First-principles data

Compound & Symmetry & Theory & Remark & Hole mass (harmonic mean over directions) [m_e] \\
\hline
Sc2AlGaO6 & R3 & PBEsol & doubtful & 1.070 \\
MgSn$_{2}$GeO$_{4}$ & Pm, no. 6 & r2SCAN & - & 1.082 \\